Simulation summary

We ran r²SCAN+rVV10 on a single Na adatom on free-standing pristine monolayer 1H-WSe₂ under 2% biaxial tensile strain (at the top of the penetration barrier) and found that its E_def(sheet) is 5.19 eV.
When single Y atom on Se-deficient freestanding monolayer 1T-PtSe₂, with a closest pair of Se atoms removed from the top and bottom surfaces (at the top of the penetration barrier) is calculated with r²SCAN+rVV10, the E_def(sheet) is 3.87 eV.
When a lone Na atom on unsupported monolayer 1H-MoS₂ with one S vacancy on the upper face, under 6% in-plane biaxial tension (at the top of the penetration barrier) is calculated with r²SCAN+rVV10, the E_def(sheet) is 2.69 eV.